Computed values

Calculations on Y$_4$N$_2$SeS$_2$ (C2/m, no. 12) with r2SCAN yield an electron density-of-states effective mass of 1.7 m_e, an effective density of states at the conduction band edge at room temperature of 5.7e+19 per cm³, a gap to the next-higher conduction band of 0.81 eV, a hole effective mass m$_h$* of 0.69 m_e, a density-of-states mass m$_d$* for holes of 0.98 m_e and a 300 K effective density of valence-band states N$_V$ of 2.4e+19 per cm³.
With r2SCAN, we obtain for GdCuOS (P4/nmm) an electron density-of-states effective mass of 0.39 m_e, an effective density of states at the conduction band edge at room temperature of 6.2e+18 per cm³, an energy difference from the first conduction band to the next with the same spin of 0.19 eV, a hole effective mass m$_h$* of 1.2 m_e, a density-of-states mass m$_d$* for holes of 2.7 m_e and a 300 K effective density of valence-band states N$_V$ of 1.1e+20 per cm³.
With r2SCAN+rVV10, we obtain for Li6PbI8 (Fm-3m) an electron density-of-states effective mass of 1.2 m_e, an effective density of states at the conduction band edge at room temperature of 3.1e+19 per cm³, a gap to the next-higher conduction band of 0.81 eV, a hole effective mass m$_h$* of 1.3 m_e, a density-of-states mass m$_d$* for holes of 4.8 m_e and a 300 K effective density of valence-band states N$_V$ of 2.6e+20 per cm³.
With r2SCAN, we obtain for Gd$_2$MoO$_6$ (I4$_1$/acd, no. 142) an electron density-of-states effective mass of 4.8 m_e, an effective density of states at the conduction band edge at room temperature of 2.7e+20 per cm³, an energy difference from the first conduction band to the next with the same spin of 0.00 eV, a hole effective mass m$_h$* of 2.4 m_e, a density-of-states mass m$_d$* for holes of 11 m_e and a 300 K effective density of valence-band states N$_V$ of 8.7e+20 per cm³.
Calculations on Nb3Cl8 (P-3m1) with r2SCAN+rVV10 yield an electron density-of-states effective mass of 9.7 m_e, an effective density of states at the conduction band edge at room temperature of 7.5e+20 per cm³, an energy difference from the first conduction band to the next with the same spin of 0.28 eV, a hole effective mass m$_h$* of 5.1 m_e, a density-of-states mass m$_d$* for holes of 3.9 m_e and a 300 K effective density of valence-band states N$_V$ of 1.9e+20 per cm³.
Calculations on La6FeGe2S14 (P3) with r2SCAN yield an electron density-of-states effective mass of 3.9 m_e, an effective density of states at the conduction band edge at room temperature of 1.9e+20 per cm³, an energy difference from the first conduction band to the next with the same spin of 0.31 eV, a separation between E$_c$↑ and E$_c$↓ of 0.50 eV, a hole effective mass m$_h$* of 6.8 m_e and a density-of-states mass m$_d$* for holes of 4.5 m_e.
Calculations on Ca4ErO(BO3)3 (Cm) with r2SCAN yield an electron density-of-states effective mass of 0.65 m_e, an effective density of states at the conduction band edge at room temperature of 1.3e+19 per cm³, a gap to the next-higher conduction band of 0.78 eV, a hole effective mass m$_h$* of 4.4 m_e, a density-of-states mass m$_d$* for holes of 5.6 m_e and a 300 K effective density of valence-band states N$_V$ of 3.3e+20 per cm³.
With r2SCAN+rVV10, we obtain for Na$_2$PuGeSe$_4$ (P2/m, no. 10) an electron density-of-states effective mass of 13 m_e, an effective density of states at the conduction band edge at room temperature of 1.2e+21 per cm³, an energy difference from the first conduction band to the next with the same spin of 0.00 eV, a hole effective mass m$_h$* of 0.90 m_e, a density-of-states mass m$_d$* for holes of 1.5 m_e and a 300 K effective density of valence-band states N$_V$ of 4.4e+19 per cm³.